r2SCAN+rVV10//rev-vdW-DF2 run on loss of one H atom from adsorbed CHC(O)O to the Rh(100) surface, leaving CC(O)O* and H* (remark: the same calculation in rev-vdW-DF2 missed its lab check) finished: activation energy from the adsorbed reactant = 0.76 eV
r2SCAN+rVV10//rev-vdW-DF2 run on the reaction SiIN(CH3)2* → SiN(CH3)2* + I* on Si/Ti-terminated Ti5Si3(0001) (remark: the same calculation in rev-vdW-DF2 missed its lab check; run without spin, with rev-vdW-DF2's change with spin added; the program warned about an electronic state) finished: activation energy from the adsorbed reactant = 1.08 eV